DFT results

With r2SCAN+U shifted to the HSE06 gap, we obtain for KBaTiF6 (space group C2/c) an onset of direct absorption at 1 per μm of 7.93 eV, a theoretical onset above band gap of 4.62 eV, an onset of direct absorption at 10 per μm of 8.28 eV, a direct absorption at 589 nm of 0.00 per μm and an efficiency of an ideal solar cell 0.5 μm thick by direct absorption of 0.1 %.
With r²SCAN, we obtain for InNp<sub>2</sub>Rh<sub>2</sub> (space group P4/mbm, #127) a plasma frequency of 1.70 eV, a rms Fermi velocity of 1.82 ×10⁵ m/s, a resistivity times mean free path of 33.6 ×10⁻¹⁶ Ω m², a lowest plasma frequency of 1.68 eV, a highest plasma frequency of 1.72 eV and a resistivity times mean free path along best axis of 32.7 ×10⁻¹⁶ Ω m².
With HSE, we obtain for Ba<sub>2</sub>Ge (space group Fm-3m, #225) a theoretical least direct gap of 0.35 eV, a theoretical band gap with spin-orbit coupling of 0.33 eV and a theoretical least direct gap with spin-orbit coupling of 0.33 eV.
Calculations on HfPdRhZn (space group F-43m, #216) with r²SCAN yield an interband ε2 (3 eV) of 13 and an interband ε2 (5 eV) of 12.
Calculations on LaPt<sub>4</sub>Si (space group Cmcm, #63) with r²SCAN yield a states at Fermi level with spin-orbit coupling of 0.35 per eV per atom and a cohesive energy with spin-orbit coupling of 5.76 eV/atom.
With r²SCAN, we obtain for Ni4Pd4Cu5 (space group I4/m) a mean Bader charge (Ni) of 0.13 e, a mean Bader charge (Pd) of -0.33 e and a mean Bader charge (Cu) of 0.16 e.
Calculations on La2Pd3AuP4 (space group P-4m2) with r²SCAN yield an electrons per atom (filled shells, La 5d) of 2.1, a band centre from the Fermi level (filled shells, La 5d) of -3.33 eV, an electrons per atom (filled shells, La 4f) of 0.2, a band centre from the Fermi level (filled shells, La 4f) of -2.15 eV, an electrons per atom (filled shells, Pd 4d) of 9.1 and a band centre from the Fermi level (filled shells, Pd 4d) of -4.01 eV.
Calculations on C<sub>10</sub>H<sub>8</sub>N<sub>6</sub>O<sub>4</sub>Tl<sub>2</sub> (space group P2<sub>1</sub>/c, #14) with r2SCAN+rVV10 yield a distance to the next valence band of 0.00 eV.
With r²SCAN, we obtain for Ni<sub>4</sub>P<sub>4</sub>Sr<sub>3</sub> (space group Immm, #71) a shear modulus of 53.0 GPa, a Young's modulus of 134 GPa, a Poisson ratio of 0.26, a density of 5.36 g/cm³, a hydrostatic bulk modulus of 93.7 GPa and a universal anisotropy index of 0.15.
Calculations on Ag<sub>2</sub>Ga<sub>2</sub>Zn<sub>7</sub> (space group C2/m, #12) with r²SCAN yield a states at the Fermi level of 0.24 per eV per atom.
Calculations on AsLaPt<sub>2</sub>Sb (space group P4/nmm, #129) with r²SCAN yield a resistivity times mean free path along worst axis of 57.7 ×10⁻¹⁶ Ω m².
Calculations on Al<sub>8</sub>PtY<sub>2</sub> (space group P4/mmm, #123) with r²SCAN yield an elastic constant (C11) of 202 GPa, an elastic constant (C12) of 29.7 GPa, an elastic constant (C13) of 47.6 GPa, an elastic constant (C33) of 188 GPa, an elastic constant (C44) of 67.7 GPa and an elastic constant (C66) of 58.3 GPa.